Calculated properties

We ran DFT (r2SCAN) on VPt₂Al₄ in R3̄m, no. 166 (+3% strain applied along the [11̄00] axis) (remark: not the ground state) and found that its magnetic moment is 0.00 μB per atom.
We ran DFT (r2SCAN) on GdSnO in P4/nmm, no. 129 and found that its magnetic moment is 2.33 μB per atom.
When TiMn₂Pt in P4/mmm, no. 123 (90° spin-spiral state) is calculated with DFT (PBEsol), the magnetic moment is 0.00 μB per atom.
We ran GAM on Co₉ZnGa₂ in P4/mmm, no. 123 (under an applied pressure of 12 GPa) and found that its magnetic moment is 1.11 μB per atom.
When Cu2CoO3 in Pmmn is calculated with DFT (LDA), the magnetic moment is 0.45 μB per atom.
We ran DFT (r2SCAN) on C15 PuNi2 in Fd-3m and found that its magnetic moment is 1.73 μB per atom.
We ran LDA (VWN) on VFeNi₂ in P4/mmm, no. 123 (under biaxial strain of +1% in the (001) plane) (remark: doubtful) and found that its magnetic moment is 0.21 μB per atom.
When Pr2O2S in P-3m1 (+0.5% biaxial strain in the (11-20) plane) is calculated with DFT (PBEsol), the magnetic moment is 0.80 μB per atom.
We ran AM05 on CoCu₂Al₄ in R3̄m, no. 166 and found that its magnetic moment is 0.09 μB per atom.
When MnC2N2S2 in C2/m (spins up-up-down) is calculated with HSE06+D3(BJ), the magnetic moment is 0.24 μB per atom.
When Tl₄MnPbF₁₂ in R3̄m, no. 166 (under an applied pressure of 6 GPa) is calculated with DFT (PBEsol), the magnetic moment is 0.17 μB per atom.
We ran hybrid DFT (HSE06) on BaNiSe2O8 in R-3 and found that its magnetic moment is 0.17 μB per atom.
When Ti₂CrCoPt₂Al₂ in Pmmm, no. 47 is calculated with DFT (r2SCAN) (remark: doubtful), the magnetic moment is 0.13 μB per atom.
We ran rev-vdW-DF2 on Ba2CoO2Cl2 in I4/mmm (on the lattice of Sr2CoO2Cl2) and found that its magnetic moment is 0.32 μB per atom.
We ran DFT (r2SCAN) on TiCo₃ in Fm3̄m, no. 225 and found that its magnetic moment is 1.10 μB per atom.
When MnBSbO in Pmc2₁, no. 26 (fixed MnBAsO cell) is calculated with DFT (PBEsol), the magnetic moment is 0.00 μB per atom.
When Fe₃PtNi₂ in Cmmm, no. 65 (+3.6% shear, axes [001] and [100]) is calculated with AM05, the magnetic moment is 1.61 μB per atom.
When cesium tetrafluoromanganate(II) in I4/mmm, no. 139 is calculated with DFT (PBEsol), the magnetic moment is 0.71 μB per atom.
We ran DFT (PBEsol) on TaCo in Pm3̄m, no. 221 ((001) biaxial strain, ε_∥ = -3%, ε_⊥ = 0) (remark: not the ground state) and found that its magnetic moment is 0.00 μB per atom.
When Ba₂CoOsO₆ in I4/mmm, no. 139 (fixed Sr₂CoOsO₆ cell) is calculated with DFT (PBEsol), the magnetic moment is 0.39 μB per atom.
We ran hybrid DFT (HSE06) on KNdO₂ in R3̄m, no. 166 and found that its magnetic moment is 0.75 μB per atom.
We ran DFT (r2SCAN) on CsNiF3 in Pm-3m and found that its magnetic moment is 0.00 μB per atom. As measured, CsNiF3 (phase not stated) has a saturation moment per atom of 0.12 μB (4.2 K, not the form ordering near 2.7 K).
When V₂GeO₆ in C2/m, no. 12 (AFM, alternating (010) planes) is calculated with hybrid DFT (HSE06), the magnetic moment is 0.00 μB per atom.
We ran DFT (r2SCAN) on CrNi₂Al₃ in P4/mmm, no. 123 (under biaxial strain of +2% in the (001) plane) (remark: not the ground state) and found that its magnetic moment is 0.00 μB per atom.